DFT results

Crystal & System & Functional & Remark & Result \\
\hline
bare Ru(0001) surface & ordered monolayer of the alcohol C10H5F17O (R-OH → RO* + ½ H2, R = 1H,1H,2H,2H-perfluorodecyl), 2.27 molecules per nm², 1 per cell & rev-vdW-DF2 & this kind of calculation missed its lab check & monolayer thickness (from the uncoated surface's top atom to the molecules', not counting H) 10.6 Å \\
reaction Ni(dmap)2* + H* → Ni(dmap)* + Hdmap* on Ni/Si-terminated NiSi(111) precovered with 2.6 H per nm² & 1.54 nm² cell, Hdmap: 1-dimethylamino-2-propanol, dmap: 1-dimethylamino-2-propoxide & rev-vdW-DF2 & this method missed its lab check on clean surfaces' barriers; the layer rearranges into a higher form than its reference, and a lower one may exist; the barrier may be far too high, as the path may not begin at the reactant's lowest pose; the barrier may be too low, as DFT didn't follow the whole path & activation barrier from the separately adsorbed reactants 2.44 eV \\
H2O2/HCl oxidation of the Ge-H bond in the SiGe cluster model GeH(SiH3)2-H, in water & 3 further explicit waters, etchant at 1 mol/L, its parts already together, one-step oxidation & PBE0-D3(BJ)/SMD//B3LYP-D4 & this method missed its lab check & Gibbs energy of the reactant complex relative to the separated reactants (25 °C) 27.0 kJ/mol; Gibbs energy of the transition state relative to the separated reactants (Ge-O forms, H-O forms, Ge-H breaks and O-O breaks, 25 °C) 107.3 kJ/mol; Gibbs energy of the product complex relative to the separated reactants (25 °C) -356.5 kJ/mol \\
GaSb (F-43m) with a substitutional selenium concentration of 1.1×10²¹ cm⁻³ (6.25% of the antimony sublattice) & periodic array of neutral dopants, at the undoped r2SCAN+rVV10 lattice, no spin-orbit coupling & r2SCAN & not checked against measurements & Fermi level above the conduction band edge (undoped host with as many electrons in rigid bands) 0.659 eV; density of states at the Fermi level (undoped host with as many electrons in rigid bands) 6.5e+21 per eV per cm³ \\